| Crystal | Symmetry | Case | Method | Remark | Substitution energy [eV] |
|---|---|---|---|---|---|
| Ge2Bi2Te5 | R3m | Zn replacing Bi (site 2 of 2), 1 of 8 replaced | optPBE-vdW | - | -0.13 |
| MgB7 | C2/m | Pb replacing B (site 2 of 5), 1 of 56 replaced | optB88-vdW | doubtful: it includes the strain energy of another functional's geometry | 7.14 |
| Sr2RuCo3Ge4 | C222 | Al replacing Ge (next to 4 Co), 1 of 12 replaced | PBEsol | doubtful: it relaxed to a cell whose proportions differ from the given one's by over 8% | 0.70 |
| B20 PdAl | - | Nb replacing Al, 1 of 16 replaced | PET-OMat-S (machine-learned potential) | - | 2.07 |
| L12 AuCu3 | Pm-3m | Zn substituting for Cu, 1 in 24 | BEEF-vdW | doubtful | -0.27 |
| SiGe | C2 | As substituting for Ge (site 2 of 3), 1 in 15 | LAK | doubtful: it includes the strain energy of another functional's geometry | 0.82 |
| MoNi5 | F-43m | Ti replacing Mo, 1 of 4 replaced | r2SCAN | - | -1.83 |
| rock-salt MgO | - | As replacing Mg, 1 of 27 replaced | PBEsol | doubtful | 7.83 |
| Cu3Zn | I4/mmm | Ni replacing Cu (site 2 of 2), 1 of 24 replaced | r2SCAN | - | -0.07 |
| Ge11Si | C2 | Sn substituting for Si, 1 in 4 | r2SCAN+rVV10 | - | 0.22 |
| BaRuIn3 | R-3m | Ag substituting for Ru, 1 in 7 | PBEsol | - | 0.88 |
| TiNbWAl5 | P4/mmm | Ge replacing Al (next to 6 Al, 2 Nb, 2 Ti and 2 W), 1 of 20 replaced | HSE06 | doubtful: it includes the strain energy of another functional's geometry | 0.64 |
| hexagonal Mg3BN3 | - | Pd replacing Mg (3-fold site), 1 of 24 replaced | r2SCAN | - | 3.92 |
| half-Heusler ZrPdGe | F-43m | Sc replacing Zr, 1 of 8 replaced | PBEsol | - | 0.17 |
| Li4BaAs2 | R-3m | Si replacing As, 1 of 14 replaced | LDA | doubtful: it includes the strain energy of another functional's geometry | 2.68 |
| Cs2RbInI4 | P2/m | S replacing I (next to 3 Cs, 1 In and 2 Rb), 1 of 16 replaced | r2SCAN | - | 1.58 |